{"formula": "SnSeO₅", "sg": "C2/c, no. 15", "xc": "r2SCAN", "median energy of optical transitions [eV]": 9.384}
{"formula": "MgCdZnTe₃", "sg": "Cm, no. 8", "case": "(010) face, film thickness 8.9 Å", "xc": "HSE06", "computed band gap [eV]": 2.7}
{"formula": "InCrO3", "sg": "Pnma", "case": "(001) surface, 7.7 Å film", "xc": "HLE17", "remark": "not the ground state", "maximum local spin moment [Bohr magnetons]": 3.019}
{"formula": "PdGeS₂Te", "sg": "C2/m, no. 12", "xc": "DSH", "computed band gap [eV]": 1.8}